Calculated properties

LAK gives La3ScO6 (space group P3m1) a theoretical min. direct gap of 4.065 eV.
HSE06+D3(BJ)-ATM gives Ag1 Cl6 K2 Lu1 (space group Fm-3m, #225) a theoretical min. direct gap of 5.474 eV.
DFT-PBEsol predicts that Cd1 O6 Si2 Sn1 (space group C2/c, #15) (biaxially strained by +2.4% in the (001) plane) has a theoretical min. direct gap of 2.928 eV.
DFT-PBEsol gives P2 S6 Zr1 (space group Fdd2, #43) (biaxially strained by -1.2% in the (100) plane) a theoretical min. direct gap of 2.080 eV.